| formula | space group | case | theory | remark | result |
|---|---|---|---|---|---|
| hafnium oxide | Pca2₁ | Ti–Si complex (Ti_Hf–Si_Hf), charge -3, spin 3/2, about C1 symmetry, nucleus: Si with 3 O at 1.67 to 1.70 Å, part of the defect, 3.24 Å from the atom with the most spin | hybrid DFT (HSE06) | a state with opposed spins is lower; the ground state is unsure; the electron may be partly the host's own | Voronoi atomic spin population ρ 0.608 electrons; integrated s spin density inside the atomic PAW sphere 0.173 electrons; site-projected net spin of p character (PAW sphere) 0.173 electrons; atomic d spin population ρd (PAW sphere) 0.010 electrons |
| 4H-silicon carbide | - | Mg–B complex (Mg_Si–B_Si), 4H polytype, charge -1, spin 1, on the quasi-cubic site of Si and the quasi-cubic site of Si, about C1 symmetry, nucleus: C with 3 Si at 1.83 Å and 1 Mg at 2.09 Å, 3.6 Å from the atom with the most spin | r²SCAN on HSE06 geometries | the ground state is unsure | Voronoi atomic spin population ρ 0.111 electrons |